First-principles data

Crystal  Symmetry  Theory  Result
Sc2PtGe2  P4/mbm  r2SCAN meta-GGA  unscreened free-electron (Drude) plasma energy 2.24 eV; minimum unscreened plasma energy over polarizations 1.88 eV; lowest-energy plasmon 15.89 eV; solar absorptance at zero transmittance 52 %; daylight transmission at 10 nm thickness 26 %; energy width ΔE of the hyperbolic window 0.00 eV
Sc4PdPt3  P4/mmm  r2SCAN meta-GGA  unscreened free-electron (Drude) plasma energy 6.48 eV; lowest-energy plasmon 11.91 eV; Q_LSP (−ε′/ε″) at 633 nm 0.87; solar absorptance at zero transmittance 35 %; daylight transmission at 10 nm thickness 55 %; energy width ΔE of the hyperbolic window 0.00 eV